Computed values

## tetragonal strontium titanate, Al–vacancy defect pair (AlTi–VO), q = +1, O site (2 Ti at 1.96 Å, 4 Sr at 2.76 Å)
r2SCAN results
remark: such values missed their lab check
initial-state O 1s core-level binding-energy shift relative to the perfect crystal, averaged over 4 atoms 2.0 Å from the defect center: -0.08 eV
O 1s binding energy shift relative to defect-free bulk in the initial-state approximation (single atom 2.9 Å from the defect centre): -0.03 eV
oxygen 1s initial-state chemical shift in binding energy, referenced to the perfect lattice and averaged over the 3 atoms in the lower-valued of 2 distinct sets lying 3.4 Å from the centre of the defect: 0.07 eV
O 1s BE shift vs. defect-free bulk in the initial-state approximation (single atom 3.4 Å from the defect centre, higher-valued of 2 environments at this distance): 0.11 eV
O 1s binding energy shift relative to defect-free bulk in the initial-state approximation (single atom 4.7 Å from the defect centre): 0.18 eV
O 1s binding energy shift relative to defect-free bulk in the initial-state approximation (single atom 5.0 Å from the defect centre): 0.70 eV

## model 3 of the (Si2O)≡Si• dangling bond near the Si(001)/SiO2 interface, 0.7 Å into the Si from interface 2, total charge +1, reaction: Si-H + H in a bond of the channel → bare Si + H2
HSE06 results
remark: one path at one site in one model; the H2 is bound to the site; this method missed its lab check
IS energy vs. isolated DB⁰ + H2(g) + h⁺ at the Si VBM: -0.47 eV
E(TS) w.r.t. isolated neutral DB + gas-phase H2 + hole at E_VBM(Si): 0.64 eV
final-state energy EFS measured from the separated neutral dangling bond, gas-phase H2 and hole at the top of the Si valence band: -0.09 eV

## the gas-phase dissociative electron attachment e⁻ + As(NHMe)3 → As(NHMe)2⁻ + NHMe
ωB97M-V//ωB97X-D3(BJ) results
remark: not checked against measurements
Eth (thermochemical, 0 K): 1.93 eV

## reaction Ir(CH2CHCHCH2)(Cp)* → Ir(CH2CHCCH2)(Cp)* + H* on Ir(111) precovered with 5.6 NH per nm², A = 1.61 nm²
harmonic transition-state theory on rev-vdW-DF2 results
remark: this method missed its lab check on clean surfaces' barriers; the layer rearranges into a lower form than its reference; the layer has a lower arrangement that the search missed; counts from the reactant's rearranged layer; the top may be too high, as its layer is in a higher form than the reactant's; the search may have missed a lower arrangement of the layer; may be too fast, as any rise to the separated fragments isn't counted
200 °C forward rate constant, log10(k/s⁻¹): 2.3
300 °C forward rate constant, log10(k/s⁻¹): 4.0
400 °C forward rate constant, log10(k/s⁻¹): 5.3

## gaseous Sn(NEtMe)3, name: tris(ethylmethylamido)tin
G0W0@ωB97X-D3(BJ)//ωB97X-D3(BJ) results
remark: not checked against measurements
ionization energy of occupied level 1, counted from the highest, degenerate levels grouped: 6.8 eV
ionization energy of occupied level 2, counted from the highest, degenerate levels grouped: 7.7 eV
ionization energy of occupied level 3, counted from the highest, degenerate levels grouped: 8.2 eV
ionization energy of occupied level 4, counted from the highest, degenerate levels grouped: 8.5 eV
ionization energy of occupied level 5, counted from the highest, degenerate levels grouped: 9.2 eV
ionization energy of occupied level 6, counted from the highest, degenerate levels grouped: 10.7 eV

## Mo(CH2CHCH2)4* → Mo(CH2CHCH2)3(CH2CHCH)* + H* on Mo(110) precovered with 2.9 CH2CHCH2/nm², A = 1.75 nm²
harmonic transition-state theory on rev-vdW-DF2 results
remark: this method missed its lab check on clean surfaces' barriers; the layer rearranges into a higher form than its reference, and a lower one may exist; the search may have missed a lower arrangement of the layer; a lower path may have been missed; may be too fast, as any rise to the separated fragments isn't counted
200 °C forward rate constant, log10(k/s⁻¹): 7.4
300 °C forward rate constant, log10(k/s⁻¹): 8.4
400 °C forward rate constant, log10(k/s⁻¹): 9.2

## reaction Ni(CH2CHCH2)(Cp)* + H* → Ni(Cp)* + CH3CHCH2* on Ni(111)
optB88-vdW//rev-vdW-DF2 results
remark: the same calculation in rev-vdW-DF2 missed its lab check; the program warned about an electronic state; the path may rise further; only an estimate, as no saddle converged
ΔE‡ from the separately adsorbed reactants: 0.86 eV

## antipolar orthorhombic (Pbca) Hf0.25Zr0.75O2 with Ga on 12.5% of the cation sites and compensating vacancies on 3.12% of the O sites, stress-free, one quasi-random Zr21Hf7Ga4O62 cell
HSE06 on r2SCAN+rVV10 geometries results
remark: not checked against measurements; the polar phase is strongly distorted
energy of the highest filled state with respect to the polar Pca2_1 phase's, with the anions as the alignment reference: -0.03 eV
CBM relative to the polar Pca21 phase's CBM, anion-aligned: -0.11 eV

## Al2O3 on cation-terminated In0.5Ga0.5As(001), O atom (bonded to 3 Al at 1.78 to 1.87 Å; 2.9 Å from the defect's centre; 2.3 Å into the amorphous Al2O3 from the interface) at a Ga dangling bond (backed by two As and one O) with added OH (charge 0; 0.2 Å into the amorphous Al2O3 from the interface) in a stack
r2SCAN ΔSCF on HSE06 geometries results
remark: atoms' shifts narrowly missed their lab check; one small model of the interface; the alloy is an ordered stand-in
ΔBE(O 1s) vs. the interior mean of defect-free amorphous Al2O3: -0.08 eV

## HZO [Pc], C–C defect pair (CO–CO), ordered alloy, ground-state structure in each charge state
HSE06 results
remark: not checked against measurements
relaxation volume in charge state 0: 7.5 Å³
biaxial strain coefficient of the formation energy, (001) plane, tensile strain positive, charge state q = 0: -353 meV/%
strain coefficient of the formation energy for uniaxial stress along [100], tension positive, charge state q = 0: -132 meV/%

## Si(110), with one H on each top Si atom, etch step Cl2(g) → Cl (held as an anion, near the surface but with no covalent bond to it) + Cl (on the site's neighbour Si), with the surface's Si-Si parted, and Si-H formed (the first reaction of Cl2 near the Si-Si chain bond of (*Si)(*SiH)2SiH), 1.25 nm² cell
HSE06-D3(BJ)//r2SCAN+rVV10 results
remark: r2SCAN+rVV10 missed its lab check on barriers; a lower path may exist; another bond may react more easily; the path was followed in a higher electronic state
activation energy Ea with respect to the adsorbed reactant state: 1.00 eV
relative TS energy (separated reactants = 0): 0.81 eV
reverse activation energy: 0.37 eV
ΔE‡_overall (maximum of Ej − Ei with state j after state i): 1.00 eV

## rearranged configuration of F- and NH-bearing amorphous Si3N4, one impact of a neutral 50 eV Ar atom, incident at 75° from the normal, on a line that passes 0.80 Å from H 0.7 Å above the top and 1.53 Å from N at the top, slab at 0 K, depths below the host's highest atom, negative above it
r2SCAN molecular dynamics results
remark: one trajectory, not a mean; a learned potential made the glass
Ek(projectile) at t = 27.3 fs: 40.24 eV
Ek(projectile) at t = 31.9 fs: 41.02 eV
Ek(projectile) at t = 41.2 fs: 41.25 eV
Ek(projectile) at t = 54.8 fs: 30.56 eV
Ek(projectile) at t = 67.2 fs: 27.92 eV
Ek(projectile) at t = 78.4 fs: 27.99 eV

## unsupported 6-cation-layer ZrO2 (110) slab cleaved from the tetragonal P42/nmc phase, hkl in the 3.6 × 3.6 × 5.2 Å cell setting, 2 NH3/26 Å² adsorbed on each face
HSE06 on r2SCAN+rVV10 geometries results
remark: not checked against measurements; the bare film is only metastable; it may have no barrier to the lower form; sensitive to the arrangement of H; only metastable
change in ionization potential relative to the bare film (from the bulk VBM, averaged over both surfaces): -2.68 eV

## Si32P4O74 model of phosphosilicate glass with one phosphorus atom per eight silicon atoms, reaction Si-O + CH3OH → Si-OCH3 + H-O of one molecule with one Si-O bond, at one 1.63 Å bond in a linkage with Si–O–P angle 155°, chosen for a low saddle-point energy, nearest neighbours 4 O for the attacked Si and 1 P plus 1 Si for the leaving O
r2SCAN+rVV10 results
remark: this method missed its lab check on reaction energies; the glass is a bond-switching model
reaction energy relative to the gas-phase molecule and the pristine glass (negative = exothermic): -0.43 eV

## quartz (silica) [P3221], Ge–O defect pair (Ge_Si–O_i), most stable geometry for each charge state
r2SCAN results
remark: not checked against measurements
min eig(Pij), elastic dipole tensor, q = -2, EF − E_VBM = 0 (positive for expansion): 1.1 eV
elastic dipole P_mid (intermediate eigenvalue, positive for outward expansion of the crystal), charge -2, EF = VBM: 9.8 eV
highest elastic dipole principal value for the defect with charge -2, Fermi level at the top of the valence band (expansion positive): 12.6 eV

## amorphous indium gallium zinc oxide with an atomic ratio of In:Ga:Zn = 2:3:1, O atom (bonded to 2 In and 1 Ga; 3.91 Å from the defect) at interstitial H (charge +1; as a hydroxyl; nearest metals Ga at 2.4 Å, Ga at 2.7 Å, Ga at 2.7 Å, Ga at 3.4 Å and In at 3.5 Å)
HSE06 on r2SCAN geometries results
remark: such values missed their lab check; a learned potential made the glass
¹⁷O NMR quadrupolar coupling parameter C_Q: 4.80 MHz

## cubic ruthenium aluminide [Pm-3m], suspended (111)-oriented film, 1.12 nm in thickness,, thickness 13 atomic layers, two Al-terminated surfaces, plus an ordered top-side O adlayer, areal density 6.5 at./nm²
r2SCAN results
relaxed d_1,2 (top layer = 1): 0.700 Å
relaxed d_2,3 (top layer = 1): 1.029 Å
relaxed d_3,4 (top layer = 1): 0.756 Å

## rhenium-doped R3m InGaZnO4 with a dopant concentration of 1.4×10²¹ cm⁻³ (11.1% of the indium sites), crystal with separate Ga and Zn layers, neutral dopants in a periodic supercell, undoped r2SCAN lattice parameters, without SOC
TASK on r2SCAN geometries results
remark: not checked against measurements; one dopant per cell can't show mixed charge states
number of free electrons per dopant atom: 1

## interstitially incorporated In in amorphous Y2O3, in the +3 charge state, mean over the most stable site of each cell
r2SCAN results
remark: this method missed its lab check; a learned potential made the glass
shortest interatomic distance from In: 2.06 Å

## aqueous conversion of [Mn(C2H4NO2)(OH)(H2O)3] (distorted octahedral, sextet, ligand bound by 1 amine N and 1 carboxyl O) to [Mn(C2H4NO2)(OH)(H2O)2] (trigonal bipyramidal, sextet, ligand bound by 1 amine N and 1 carboxyl O), balanced by liquid water; ligand, in any protonation state: glycinate
ωB97M-V/SMD//B3LYP-D4 with no outer waters results
remark: not checked against measurements
standard free energy change ΔG° at 25 °C: -2.0 kJ/mol

## amorphous indium gallium zinc oxide with an atomic ratio of In:Ga:Zn = 1:3:2, O atom (neighbours Ga at 1.85 Å (which has 4 O), Zn at 1.90 Å (4 O), Zn at 1.91 Å (4 O)), quenched, defect-free, sample ID 6, 1 eV broadening applied, energy calibrant: measured ZnO peak
r2SCAN with a full core hole results
remark: such values missed their lab check; a learned potential made the glass
onset energy of the oxygen K-edge NEXAFS spectrum at the 0.25 Mb level: 532.38 eV
spectral centroid Ec of the oxygen K-edge absorption in the range 528 to 548 eV: 538.76 eV
position of the 1st of 4 absorption peaks at the O K edge: 535.6 eV
O K-edge absorption peak energy (2nd of 4 peaks): 538.4 eV
oxygen K-edge NEXAFS peak position (3rd peak out of 4): 543.1 eV
O K-edge XAS peak position (4th of 4 peaks): 545.5 eV

## reaction Al(N(CH3)2)(iPr-amd)* → Al(iPr-amd)* + N(CH3)2* on Al/Cu-terminated η2-CuAl(001) (axes b < c < a), iPr-amd: N,N'-diisopropylacetamidinate
optB88-vdW//rev-vdW-DF2 results
remark: this method puts whole depositions too far uphill
ΔE_rxn (species adsorbed separately): 0.46 eV

## ferroelectric LiNbO3 [R3c], interstitial Pt
DD-RSH-CAM results
remark: a lower state may be missing; a charge may not be stable; the guest may have taken a host atom's site; this method missed its lab check on levels
E_ZPL (hole capture, initial charge +3): 3.84 eV
relaxation energy E_rel (hole capture, initial charge +3): 1.92 eV
mean phonon energy of the q → q + 1 hole-capture transition with q = +3: 59 meV
S (Huang–Rhys, lower bound) for h⁺ capture at q = +3: 32.6
classical barrier ΔEb for non-radiative hole capture in the +3 charge state: 0.48 eV
peak emission energy Eem for hole capture at charge +3 (if radiative): 1.92 eV

## adsorbed SiH3SiH2SiH2 on Si-terminated NbSi2(10-12) carrying 6.5 pre-adsorbed Br per nm², A = 1.53 nm²
rev-vdW-DF2 results
remark: the surface itself rearranges; an adsorbed state may be short-lived
shortest Si-Si bond length at the adsorbate/surface interface: 2.22 Å
shortest Si-Nb distance (adsorbate Si, surface Nb): 2.82 Å
shortest H-Nb distance (adsorbate H, surface Nb): 1.93 Å
longest silicon-hydrogen bond length in the adsorbate: 1.60 Å
Si–Si bond length in the adsorbate: 2.36 Å

## orthorhombic iridium monosilicide [Pnma], MnP-type, b < a < c, uniaxial tension along [010], all other stress components relaxed
r2SCAN results
[100] lateral strain at a longitudinal tensile strain of 1%: -0.2 %
[100] lateral strain at a longitudinal tensile strain of 2.5%: -0.5 %
[100] lateral strain at a longitudinal tensile strain of 5%: -1.1 %
[100] lateral strain at a longitudinal tensile strain of 7.5%: -1.6 %
[100] lateral strain at a longitudinal tensile strain of 10%: -2.1 %
[100] lateral strain at a longitudinal tensile strain of 12.5%: -2.5 %

## zinc-blende ZnSe [F-43m], Pb on Zn's site, net spin 0 μB at charge +2 and 1 μB at charge +1
HSE06 results
remark: such energies were too low in their lab check
vertical emission energy for radiative capture of an electron by the defect in charge state +2: 1.56 eV
E_opt (vertical), electron photoionization to the conduction band from charge +1: 2.35 eV
vertical transition energy for radiative hole capture, initial charge state +1: 0.07 eV
vertical valence-band-to-defect transition energy, initial charge +2: 0.86 eV

## Si0.5Ge0.5(100)-(2×1) with one H on each dimer atom, then O added at 6.5 per nm², recoil ejection of SiH from the surface, center-of-mass impulse on SiH along the outward normal, with its Si atom 1.21 Å below the highest atom and 3 Si-O bonds to the substrate, cell area 1.22 nm², T = 0 K
r2SCAN molecular dynamics results
remark: not checked against measurements
threshold kick energy for the Si to escape as SiHO: 18.9 eV

## gaseous Ti(SH)4, name: tetrakis(sulfanyl)titanium
binary-encounter-Bethe (BEB) theory on G0W0 levels//ωB97X-D3(BJ) results
remark: not checked against measurements
electron-impact TICS at 10 eV: 0.0154 Å²
electron-impact TICS at 12 eV: 1.43 Å²
electron-impact TICS at 15 eV: 4.69 Å²
electron-impact TICS at 20 eV: 9.86 Å²
electron-impact TICS at 30 eV: 16.2 Å²
electron-impact TICS at 50 eV: 20.4 Å²

## an As vacancy near the interface of Al2O3 on In-terminated InAs(001), 2.0 Å into the InAs from interface 1, the upper cation-terminated (001) face of InAs against Al2O3, at a site bonded to 4 In
HSE06 results
remark: one site in one model; the defect moves or rebonds away from this site
net spin magnetic moment in charge state +3: 0.00 μB
shortest In···In separation across the vacancy, charge state +3: 4.19 Å

## 2H-aluminum nitride, Li–H defect pair (Li_Al–H_i), charge 0, spin 1/2, about Cs symmetry, nucleus: Al with 4 N at 1.88 to 1.90 Å, 4.63 Å from the atom with the most spin, mean of 2 alike
DD-PBE0 on HSE06 geometries results
e²qQ/h of ²⁷Al: -2.09 MHz
atomic spin population (Voronoi partitioning): 0.003 electrons

## the gas-phase ligand exchange TaHI4 + AlH3 → TaH2I3 + AlH2I
ωB97M-V//ωB97X-D3(BJ) results
remark: not checked against measurements
H(products) − H(reactants) at 298 K: -22.9 kJ/mol
reaction Gibbs energy ΔrG at 100 °C and 1 bar: -32.4 kJ/mol
reaction Gibbs energy ΔrG at 200 °C and 1 bar: -35.6 kJ/mol
reaction Gibbs energy ΔrG at 300 °C and 1 bar: -38.9 kJ/mol
reaction Gibbs energy ΔrG at 400 °C and 1 bar: -42.3 kJ/mol

## Ga2O3 (amorphous), O atom (neighbours Ga at 1.76 Å (which has 4 O), Ga at 1.83 Å (5 O)), quenched, defect-free, sample ID 5, 1 eV broadening applied, energy calibrant: measured ZnO peak
r2SCAN with half a core hole results
remark: not checked against measurements; a learned potential made the glass
X-ray absorption cross-section σ at O K-edge peak 1 of 5: 1.04 Mb
peak absorption cross section at the oxygen K edge (2nd peak out of 5): 1.01 Mb
O K-edge XANES intensity at the top of peak 3 of 5 (as a cross section): 0.53 Mb
absolute height of the 4th of 5 oxygen K-edge XAS peaks: 0.46 Mb
absolute height of the 5th of 5 oxygen K-edge XAS peaks: 0.45 Mb